Q: What does hybrid DFT (HSE06) give for CrCoPt6 (P4mm)?
A: The density of states within about 0.4 eV of the Fermi level is 0.595 states/eV per atom and the largest spin moment on one atom is 3.462 μB.

Task: estimate the MS-B86bl result for CaIn5O8 (F-43m) (pressurized to 5 GPa).
Answer: density of states within about 0.4 eV of the Fermi level 0.083 states/eV per atom

Q: What does DFT-PBEsol give for Zn2Pb2SbPAs2 (P1)?
A: The density of states within about 0.4 eV of the Fermi level is 0.159 states/eV per atom.

Task: estimate the r2SCAN-L result for AuCu3-type ScGa3.
Answer: density of states within about 0.4 eV of the Fermi level 0.375 states/eV per atom

Q: What does DFT-PBEsol give for SnGe3Si10 (R3m) (under biaxial strain of +2% in the (0001) plane, other dimensions fixed)?
A: The density of states within about 0.4 eV of the Fermi level is 0.091 states/eV per atom, the energy relative to the unstrained cell is 9.978 meV/atom and the mean in-plane stress, positive in tension is 3.683 GPa.

Q: What does DFT (LDA) give for HfSnPt2Se8 (C2/m)?
A: The density of states within about 0.4 eV of the Fermi level is 0.220 states/eV per atom.

Q: What does optB88-vdW give for Ba3Au2Zn2P4 (P-3m1) (under biaxial strain of -3% in the (0001) plane, other dimensions fixed)?
A: The density of states within about 0.4 eV of the Fermi level is 0.180 states/eV per atom.

Task: estimate the OFR2 result for TaW3Se6Te2 (P-6m2).
Answer: density of states within about 0.4 eV of the Fermi level 0.262 states/eV per atom

Task: estimate the HSEsol result for MgZr2Pt9 (P4/mmm) (+2% isotropic strain within the (110) plane).
Answer: density of states within about 0.4 eV of the Fermi level 0.430 states/eV per atom, energy relative to the unstrained cell 16.55 meV/atom and mean in-plane stress, positive in tension 8.308 GPa

Task: estimate the DFT-PBEsol result for Mg5Ag6Ga (Immm).
Answer: density of states within about 0.4 eV of the Fermi level 0.263 states/eV per atom, shear modulus (Hill average) 28.87 GPa, Young's modulus (Hill average) 76.92 GPa, Poisson's ratio (Hill average) 0.332, longitudinal speed of sound in a polycrystal 4.147 km/s and transverse speed of sound in a polycrystal 2.078 km/s

Q: What does vdW-DF-cx give for YSc3Sb3Te (Imma)?
A: The density of states within about 0.4 eV of the Fermi level is 0.373 states/eV per atom.

Task: estimate the r2SCAN+D3(BJ) result for AgSb2F12 (P-1) (-0.8% biaxial strain in the (001) plane) (remark: doubtful: the average over energy may be far from the value at the Fermi level itself, and can even change the other way).
Answer: density of states within about 0.4 eV of the Fermi level 0.210 states/eV per atom